r2SCAN+rVV10 predicts that a chromium-for-manganese substitution in PdBi2MnO6 in No. 146 (1-in-4 replacement) (remark: not the ground state; doubtful: the moment doesn't fit the electron count, so bands are partly filled on this k-mesh) has a net magnetic moment of the simulation cell (spin only) of 12.33 Bohr magnetons and a maximum atom-resolved spin moment of 2.943 Bohr magnetons.